Within r²SCAN+rVV10, the band of the skeletal bend at CH bonded to two C and Ir (mixed with the antisymmetric Ir-C stretch of CH bonded to two C and Ir; the 2nd highest in wavenumber of 4 such; 2 modes per cell) at the reacting site after the step O-H* + Ir(MeCp)(chd) → O-Ir(chd)* + MeCpH (chd = 1,3-cyclohexadiene) on Q³ α-cristobalite SiO$_2$(101) surface (4.9 SiOH nm⁻²) (1.6 nm² cell) (remark: not checked against measurements; the product may have lower forms; less sure, as it couples to atoms that were held) is found to have an infrared intensity per cell for polarization perpendicular to the surface of 0.2 km/mol.